| compound | symmetry | lab value | theory | result |
|---|---|---|---|---|
| tetragonal yttrium oxide chloride | P4/nmm, #129 | - | HSE06 hybrid DFT | computed electronic band gap 6.49 eV |
| PtGaIrTeS₂ | P2₁, #4 | - | HSE06 hybrid DFT | computed electronic band gap 0.36 eV |
| ZnSb₂ | I4₁22, #98 | - | HSE06 hybrid DFT | computed electronic band gap 0.00 eV |
| ZrSiO4 | I41/amd | formation enthalpy -2033.4 kJ/mol (zircon, 298 K) | PBE0 | ΔEf -3.30 eV/atom |
| sulfur(IV) oxide | Aea2, #41 | - | HSE06+D3 | total magnetic moment per atom 0.00 μ_B/atom |
| Hg2Mo2O7 | P-1 | - | r2SCAN with independent particles and HSE06's gap, at long wavelengths | independent-particle birefringence Δn in the long-wavelength limit 0.386; static refractive index in the independent-particle approximation 2.38 |
| HgTi3O7 | Cc | - | HSE06 hybrid DFT | computed electronic band gap 3.51 eV |
| BiSnSbO6 | P312 | - | r2SCAN meta-GGA | Fröhlich electron–LO-phonon coupling constant α for the conduction band 1.97; large-polaron binding energy Ep (electrons) 108.5 meV; mp* (large electron polaron) 0.672 m₀; dimensionless Fröhlich parameter α (holes) 2.35; large hole polaron binding energy 130.4 meV; Fröhlich polaron mass for holes 1.060 m₀ |